First-principles data

Calculations on Ti2Pd3 intermetallic (Cmcm) (T = 600 K) with r2SCAN meta-GGA yield a frequency at 50% cumulative lattice thermal conductivity of 58 cm-1 and a frequency at 90% cumulative lattice thermal conductivity of 211 cm-1.
Calculations on gallium telluride (Ga2Te3) (I41md) (T = 600 K) with r2SCAN+rVV10 yield a frequency at 50% cumulative lattice thermal conductivity of 20 cm-1 and a frequency at 90% cumulative lattice thermal conductivity of 102 cm-1.